First-principles data

Compound	Space group	System	Theory	Remark	Result
Sc6Sn2O	P-3m1, No. 164	-	r2SCAN meta-GGA	-	density of states within about 0.2 eV of the Fermi level 1.166 states/eV per atom
Ca2PtAu	P4/mmm, No. 123	-	HSE06 hybrid DFT	doubtful	density of states within about 0.2 eV of the Fermi level 0.314 states/eV per atom
Ta2WMo8	C2/m	(001) surface, 6.8 Å film	r²SCAN+SOC	-	density of states within about 0.2 eV of the Fermi level 0.961 states/eV per atom
Sc4FeCo3	-	(100) surface slab, thickness ≈ 9 Å, indexed as {110} in the underlying cubic cell	DFT (PBEsol)	-	density of states within about 0.2 eV of the Fermi level 1.161 states/eV per atom; spin polarisation near the Fermi level -37.70 %; largest spin moment on one atom 2.020 μB